r2SCAN gives Rb2ZrMo3O12 (space group #15) an energy above the convex hull of 4 meV per atom, an E_coh of 5.69 eV/atom and a ρ of 3.72 g/cc.